Simulation summary

formula & symmetry & theory & computed energy band gap [eV] \\
\hline
Cu3Au5In & Imm2, #44 & HISS & 0.00 \\